{"compound": "zinc-blende Si₀.₅Ge₀.₅", "space_group": "No. 216", "system": "silicon vacancy, atomically ordered alloy, net charge -1, electron spin 3/2, point symmetry close to -43m", "method": "HSE06", "total spin population on the Ge atoms [electrons]": 2.03, "total spin population on the Si atoms [electrons]": 0.97}
{"compound": "alpha-quartz GeO₂", "space_group": "No. 152", "system": "germanium vacancy, defect charge -1, electron spin 1/2, point symmetry ~C1", "method": "r2SCAN on HSE06 geometries", "remark": "this charge is never the stable one", "total spin population on the Ge atoms [electrons]": -0.01, "total spin population on the O atoms [electrons]": 1.01}